Simulation summary

harmonic transition-state theory on rev-vdW-DF2 predicts that the reaction CCHCHC* → 2 CHC* on Ru(10-15) (remark: this method missed its lab check on barriers) has a log10 of the forward rate constant in s⁻¹ (200 °C) of 5.0, a log10 of the forward rate constant in s⁻¹ (300 °C) of 6.4, a log10 of the forward rate constant in s⁻¹ (400 °C) of 7.5 and a log10 of the backward rate constant in s⁻¹ (300 °C, per site at unit coverages) of 0.3.
harmonic transition-state theory on r2SCAN+rVV10//rev-vdW-DF2 predicts that Ta(NH3)Br4* → Ta(NH3)Br3* + Br* on the N-terminated ε-TaN(10-11) surface (remark: the same calculation in rev-vdW-DF2 missed its lab check on barriers) has a log10 of the forward rate constant in s⁻¹ (200 °C) of 12.2, a log10 of the forward rate constant in s⁻¹ (300 °C) of 12.2, a log10 of the forward rate constant in s⁻¹ (400 °C) of 12.2 and a log10 of the backward rate constant in s⁻¹ (300 °C, per site at unit coverages) of -0.1.